Simulation summary

r²SCAN+rVV10 run on Rb₆H₄Se (Cmcm) finished: avg. Bader charge (Rb) = 0.76 e, avg. Bader charge (H) = -0.77 e, avg. Bader charge (Se) = -1.50 e